Calculated properties

[r2SCAN] MgCoRuGe (#216): enthalpy of formation = -0.1 eV atom⁻¹